First-principles data

LDA gives SrTaO₃ [P4/mbm] a ΔHf of -3.25 eV atom⁻¹.

MS0 gives BaSrHf₂O₆ [R3] a ΔHf of -3.50 eV atom⁻¹.

HSE predicts that LaLuP2 [P4/mmm] has a ΔHf of -1.69 eV atom⁻¹.

HSE predicts that PdInSn [Cmmm] has a ΔHf of -0.46 eV atom⁻¹.

GGA-PBEsol predicts that Rh8CuAu [P4/m] has a ΔHf of 0.08 eV atom⁻¹.

HSE gives Zr₄NiCu₃ [P4/mmm] a ΔHf of -0.11 eV atom⁻¹.

GGA-PBEsol predicts that Al3Co2 [P-3m1] has a ΔHf of -0.45 eV atom⁻¹.

HSE gives In₆P₂As₃Sb [P3m1] (remark: doubtful: it includes the strain energy of another functional's geometry) a ΔHf of -0.30 eV atom⁻¹.

TM gives LiCuGa2Se4 [I-42m] (remark: doubtful: it includes the strain energy of another functional's geometry) a ΔHf of -0.63 eV atom⁻¹.

rMS-RPBEl predicts that NbW4VC6 [P-6m2] (remark: doubtful: it includes the strain energy of another functional's geometry) has a ΔHf of -0.13 eV atom⁻¹.

r²SCAN gives FrAlTe₂ [P6₃/mmc] a ΔHf of -0.74 eV atom⁻¹.

SevenNet-0 (machine-learned potential) predicts that FeNi7 [Fm-3m] has a ΔHf of -0.01 eV atom⁻¹.